Within PET-OMAD-S (machine-learned potential), a sheet of Sb2Se2S (remark: doubtful: it relaxed to a cell whose proportions differ from the given one's by over 8%) is found to have an energy of mixing from Sb2S3 and Sb2Se3 as such sheets of 5.184 meV/atom.